DFT results

| Compound | Symmetry | Case | Method | Remark | Result |
|---|---|---|---|---|---|
| 4H-silicon carbide | - | complex formed by a vacant Si site and C on the Si site, h-site Si next to h-site Si, N↑ − N↓ equivalent to 1 μB with defect charge +1 and 0 μB with defect charge 0 | HSE | the same atoms are lower as another defect; may be a broken-symmetry spin state; the spin is unsure; the carrier changes its orbital on the way; from an extrapolated curve; such barriers missed their lab check, and real ones can be far lower | classical electron capture barrier at charge +1 from the configuration coordinate diagram 0.30 eV |
| aqueous oxidation of the Si-Si bond of SiH2-SiH2 in the ring SiH2(SiH2)4 (a cluster model of amorphous silicon) by peracetic acid | - | stepwise oxidation mechanism, 3 additional explicit waters, etchant concentration 1 mol/L | ωB97M-V/SMD//B3LYP-D4 | this method missed its lab check; in ωB97M-V/SMD it lies below a neighboring minimum, so is no barrier from that side | Gibbs free energy of the first transition state (Si-O bond formation and 3 H transfers) relative to the separated reactants at 25 °C 95.4 kJ mol⁻¹ |
| surface reaction WCl₅_ad → WCl₄_ad + Cl_ad on Si-terminated WSi₂(112) (tetragonal phase) in the presence of 7.2 coadsorbed H per nm² | - | supercell area of 1.24 nm² | harmonic transition-state theory on RPBE//rev-vdW-DF2 | the layer rearranges into a higher form than its reference, and a lower one may exist; the surface itself rearranges; may be too fast, as any rise to the separated fragments isn't counted | log10 of the forward rate constant in s⁻¹ at 200 °C 5.9; log10 of the forward rate constant in s⁻¹ at 300 °C 7.0; log10 of the forward rate constant in s⁻¹ at 400 °C 7.8 |
| amorphous Ga-Zn-O with Ga:Zn = 2:1 | - | O atom (bonded to 3 Ga; 2.81 Å from the defect) at an O vacancy (charge +2; the missing O was bonded to 2 Ga and 1 Zn; nearest metals Zn at 2.2 Å, Ga at 2.7 Å, Ga at 3.3 Å, Ga at 3.5 Å and Zn at 3.5 Å) | r²SCAN | such values missed their lab check; a learned potential made the glass | C_Q (e²qQ/h) of ¹⁷O 6.06 MHz; η (EFG) 0.28 |
| an As vacancy near the interface of pseudomorphic In0.5Al0.5As on In0.5Ga0.5As(001) | - | 2.2 Å into the In0.5Al0.5As from interface 1, at a site bonded to 2 Al + 2 In | HSE | one site in one model; one charge is only metastable; the defect moves or rebonds away from this site; not converged with the cell's size; this method missed its lab check; includes rebonding | ΔQ (-1/-3) 18.7 amu^½ Å |
| monoclinic zirconia | No. 14 | complex formed by Ga at the Zr position and C at the O position, O site (3 × Zr, 2.05–2.16 Å), q = +3 | r²SCAN | such values missed their lab check | ΔEB(O 1s) w.r.t. perfect bulk (initial-state approx., 1 atom, 3.1 Å from defect center) 0.85 eV; ΔEB(O 1s) w.r.t. perfect bulk (initial-state approx., 1 atom, 3.4 Å from defect center) 0.53 eV; ΔEB(O 1s) w.r.t. perfect bulk (initial-state approx., 1 atom, 3.8 Å from defect center) 0.55 eV; ΔEB(O 1s) w.r.t. perfect bulk (initial-state approx., 1 atom, 3.9 Å from defect center) 0.64 eV; ΔEB(O 1s) w.r.t. perfect bulk (initial-state approx., 1 atom, 4.0 Å from defect center) 0.46 eV; ΔEB(O 1s) w.r.t. perfect bulk (initial-state approx., 1 atom, 4.2 Å from defect center) 0.81 eV |
| zinc oxide | No. 186 | H_i at the threading screw dislocation (b = c), pure screw, b = [0001] along its own line, minimum-energy core found, single defect in a cell 10.4 Å long along the line | HSE06 on r²SCAN geometries | not checked against measurements | lowest-formation-energy charge state in the dislocation core, EF at midgap 1 e; stable q (bulk site, EF − EV = Eg/2) 1 e |
| a 4-atom Pd cluster on Si(111), with one CH3 on each top Si atom | - | lowest form found, unreacted with the surface | HSE06+D3(BJ)//r²SCAN+rVV10 | the same calculation in r2SCAN+rVV10 missed its lab check; may include a change of the surface itself; an atom lies within the surface; the lowest form lies wholly beneath the top layer; the flat form isn't level | average adatom–adatom binding energy per atom of the cluster, isolated-adatom reference (positive = attractive) 0.32 eV |
| GaSe-like InTe monolayer supported on a polar α-In₂Se₃-like Ga₂Se₃ monolayer | - | √3×√3 on 2×2 cells, rotated by 30°, the polar layer strained to fit, the polar layer's dipole away from GaSe-type InTe, which lies on its sixfold side | HSE06 on r²SCAN+rVV10 geometries | not checked against measurements | valence band maximum relative to the vacuum above (at 0.38 of the way from Γ to M in the supercell's folded zone) -5.827 eV; projected weight of the highest-energy valence band state on layer 1 from the bottom 7 %; projected weight of the highest-energy valence band state on layer 2 from the bottom 93 %; CBM energy vs. upper vacuum level (supercell Γ point) -4.624 eV; contribution of layer 1 from the bottom to the conduction band minimum 99 %; contribution of layer 2 from the bottom to the conduction band minimum 1 % |
| chlorine-passivated Si₀.₅Ge₀.₅(100)-2×1 surface (one Cl on each dimer atom) | - | C atom (in C2H4; bonded to 2 H and C, and to Si of the surface) of reacted C2H4 (inserted into a surface Ge-Si bond), adsorbate coverage of 0.82 per nm² | r²SCAN ΔSCF on r²SCAN+rVV10 geometries | not checked against measurements; one random arrangement of the alloy; other products may be lower | BE(C 1s) − BE(C 1s, C bonded to 2 H and C in C₂H₄ gas) -1.18 eV; initial-state C 1s CLS vs. C with 2 H and one C as nearest neighbors in C₂H₄ vapor 1.33 eV; ΔBE_final-state(C 1s) vs. C bonded to 2 H and C in C₂H₄(g) -2.51 eV |
| BP | F-43m | in tension along [111], other stresses relaxed | r²SCAN | - | lateral strain ε_lat parallel to [1-10] at 15% axial extension -0.6 %; lateral strain ε_lat parallel to [1-10] at 17.5% axial extension -0.6 % |
| amorphous In-Ga-O with In:Ga = 1:1 | - | O atom (neighbours Ga at 1.92 Å (which has 4 O), In at 2.15 Å (5 O), In at 2.25 Å (6 O), In at 2.34 Å (6 O); 3.96 Å from the defect) at an O vacancy (charge +2; the missing O was bonded to 1 In and 2 Ga; nearest metals Ga at 2.1 Å, In at 2.3 Å, Ga at 2.4 Å, Ga at 3.0 Å and In at 3.5 Å) | r²SCAN with a full core hole | such values missed their lab check; a learned potential made the glass | change in oxygen K-edge X-ray absorption onset energy from that of the same atom without the defect 0.49 eV; shift in the center of gravity of the O K-edge absorption relative to the same atom without the defect -0.25 eV |
| the product complex of the gas-phase ligand exchange Co(acac)2 + BCl3 → Co(acac)Cl + BCl2OC(CH3)(CHC(CH3)(O)) | - | quartet; acac: acetylacetonate | PW6B95-D3(BJ)//ωB97X-D3(BJ) | not checked against measurements | ΔH_298 with respect to the isolated reactants -145.7 kJ mol⁻¹ |
| nickel disilicide | No. 225 | N in an interstitial position, P_NH₃ = P_H₂ = 1 bar, solid solution only, compounds not considered | RPBE on rescaled r²SCAN geometries | not checked against measurements | log10 of the nitrogen solubility (atoms per host atom) at 100 °C -29.4; log10 of the nitrogen solubility (atoms per host atom) at 400 °C -15.4; log10 of the nitrogen solubility (atoms per host atom) at 800 °C -8.7 |
| titanium disilicide | No. 63 | freestanding 2.93-nm-thick (010)-oriented thin film, 21 atomic planes, both surfaces ending in Si 1.99 Å above the adjacent Ti plane as cut, current in the [100] direction at 300 K, from atomic-sphere projections | r²SCAN | - | relative contribution of atomic layer 7 from the top (titanium) to the ballistic conductance 8.5 %; relative contribution of atomic layer 8 from the top (silicon) to the ballistic conductance 0.8 %; relative contribution of atomic layer 9 from the top (silicon) to the ballistic conductance 0.8 %; relative contribution of atomic layer 10 from the top (titanium) to the ballistic conductance 7.8 %; relative contribution of atomic layer 11 from the top (silicon) to the ballistic conductance 1.7 % |
| Ni monomer on Ta(100) | - | - | r²SCAN+rVV10 | this method missed its lab check on barriers | minimum activation energy for surface diffusion by hopping 1.331 eV; E_exch, barrier for swapping with a top-layer atom 1.843 eV |